Task: estimate the r²SCAN+rVV10 result for a surface O atom (bonded to Si, and to Si of the adsorbate; 0.1 Å above the adsorbate-free surface's top heavy atom) beside the adsorbed product of the step O-H* + Si2Cl6 → O-Si(SiCl3)Cl2* + HCl (SiCl3 = trichlorosilyl) on α-cristobalite SiO$_{2}$(101) with 4.9 Q³ silanols/nm² (coverage 0.61 per nm²) (remark: the product may have lower forms).
Answer: bond length O-Si 1.62 Å and bond length O-Si (to the adsorbate) 1.60 Å